compound	space group	case	functional	E_f [eV per atom]	experimental value
GeTaSe₄	P2₁, No. 4	-	r2SCAN+rVV10	-0.55	-
SrMg₂O₃	Pmm2, No. 25	-	r²SCAN	-2.83	-
YSn₂TaN₄	C2/m, No. 12	-	r2SCAN+rVV10	-0.79	-
Ga4O3	R-3m	-	r²SCAN	-1.25	-
Sr₄CoFeN₄	C2/m, No. 12	-	r²SCAN	-0.72	-
NiZnAsBr	I4/mmm, No. 139	-	r2SCAN+rVV10	-0.31	-
niobium monofluoride	Cmmm, No. 65	-	r²SCAN	-1.61	-
ZrF4	P21/c	no spin	r2SCAN+U+rVV10	-4.06	ZrF4 (monoclinic, C2/c): formation enthalpy -1911.3 kJ/mol (298 K)
In₂Ti₂VS₆	P3̄1m, No. 162	-	r²SCAN	-1.17	-
Mg₃FeInN₄	C222₁, No. 20	-	r²SCAN	-0.39	-
Pt3AlO2	R-3m	-	r²SCAN	-1.42	-
InGa₃N₄	Pmc2₁, No. 26	-	r2SCANh	-0.50	-
Mn₂GaSi	I4/mmm, No. 139	-	r²SCAN	-0.20	-
Mn11IrPd6	Pmm2	-	r²SCAN	-0.35	-
SrMgGe₂	Pnma, No. 62	-	r²SCAN	-0.53	-
La₂PtAs₂	P6₃/mmc, No. 194	-	r²SCAN	-1.61	-
Ba₂SmOsO₆	Fm3̄m, No. 225	-	r²SCAN	-2.72	-
YAl₃S₆	R3̄m, No. 166	-	r2SCAN+rVV10	-1.30	-
SbO(PO4)	C2/c	-	r2SCAN+rVV10	-1.99	-
RuSF₂	C2/m, No. 12	-	r2SCAN+rVV10	-1.28	-
TlPd2TiO5	Imma	-	r²SCAN	-1.49	-
HgVO₃	R3̄c, No. 167	-	r²SCAN	-1.65	-
TiZnSn₆	Aea2, No. 41	-	r²SCAN	0.08	-
FeSc₂RuTe₆	Pm, No. 6	-	r2SCAN+rVV10	-0.72	-
SrRuO₃(O₂)	C2/m, No. 12	-	r²SCAN	-1.45	-
Y₄ZrSi	P4mm, No. 99	-	r²SCAN	-0.18	-
LiCoBr₂Cl	P1̄, No. 2	-	r2SCAN+U	-1.20	-
Nb₄Si	P2₁/m, No. 11	-	PBEsol	-0.37	-
Pb₂PoS	R3̄m, No. 166	-	r²SCAN	-0.44	-
VWNi₂	I4̄m2, No. 119	-	r²SCAN	0.05	-
ZnSi₃P₂	C2, No. 5	-	LAK	-0.28	-
YCo₄Si	P6̄m2, No. 187	-	r²SCAN	-0.28	-